Crystal  Space group  System  Functional  Energy of cleavage [J/m^2]
Bi$_5$SbSe$_3$Te$_6$  Cm  2D form, thickness 1 layer  rVV10  0.40
Hf$_2$ZrS$_4$Se$_2$  Cm  2D form, thickness 1 layer  HSE06+D3  0.24
scandium triiodide (ScI$_3$)  R-3  2D form, 3 ML  rVV10  0.29
HfZrSSe$_3$  Cm  2D form, thickness 1 layer  PET-MAD-S 1.6+D3(BJ) (machine-learned potential)  0.34